r2SCAN run on Hf6CN2 [P-31m], dilute Pt solute finished: solution energy of Pt relative to its pure element = 0.34 eV, enthalpy of dissolution per Pt atom at saturation = 2.97 eV, V(cell with one Pt solute) − V(pristine cell) = 17.8 Å³